Calculated properties

Formula	Space group	Case	Functional	Remark	Equilibrium activation energy for diffusion by the vacancy mechanism, relative to its most stable site [eV]
Ti	P63/mmc	Fe impurity	r²SCAN	this method missed its lab check on differences between solutes; this route is in doubt	3.05
Zr	P63/mmc	Pd impurity	optB86b-vdW on r2SCAN geometries	the same calculation in r2SCAN missed its lab check on differences between solutes	2.88
Hf	P63/mmc	V impurity	r²SCAN	this method missed its lab check on differences between solutes	3.20